{"compound": "Sr4Mn2Ga2O11", "space_group": "Cmmm", "method": "DFT (r2SCAN)", "volume [Å³/atom]": 11.9}